Computed values

Compound, Space group, System, Method, Remark, Result, lab value
V2TaHfC4, #12, "uniaxial ε_[100] = +4.5%, ε⊥ = 0", PET-MAD-S 1.6 (machine-learned potential), -, strain-induced change in total energy 23.89 meV/atom; uniaxial tensile stress (negative in compression) 16.06 GPa, -
GaCuOSe, #156, under an applied pressure of 10 GPa, GGA-PBEsol, -, theoretical band-gap energy 0.00 eV, -
In3Fe2, #164, (0001) in-plane biaxial strain of +2%, HSE, -, theoretical band-gap energy 0.00 eV, -
Zn2Au2Pb3P4, #164, -, r²SCAN, -, volume per atom 21.8 Å3/atom, -
ZnHgMg2S4, #160, -, GGA-PBEsol, -, bulk modulus 62 GPa, -
tungstenite (tungsten(IV) sulfide), #194, sheared by +1.2% between the [1-100] and [0001] axes, GFN1-xTB (tight binding), doubtful: it relaxed to a cell whose proportions differ from the given one's by over 8%, theoretical band-gap energy 1.84 eV, unstrained WS2 (P63/mmc): band gap 1.35 eV (indirect)
L12 Pd3V, -, (001) in-plane biaxial strain of -0.5%, PBEsol+SOC, -, theoretical band-gap energy 0.00 eV, -
C6Br6, #14, (100) in-plane biaxial strain of -1.5%, r²SCAN+D3(BJ)-ATM+SOC, -, electron band mass 0.66 m0, -
TiZr3O8, #121, -, GW (G0W0 from r²SCAN), -, theoretical band-gap energy 5.37 eV, -
Sn4Ag2Au, #12, "biaxially strained by +3% in the (001) plane, cell otherwise fixed", r²SCAN, -, DOS within ~0.2 eV of EF 0.407 states/eV per atom; strain-induced change in total energy 18.13 meV/atom; mean in-plane stress σ∥ (positive = tensile) 3.803 GPa, -
HfZnO3, #167, -, HSE, -, theoretical band-gap energy 5.25 eV, -
ScVO3, Pnma, +0.5% uniaxial strain along [010], r²SCAN+D3(BJ)-ATM, -, theoretical band-gap energy 0.38 eV, -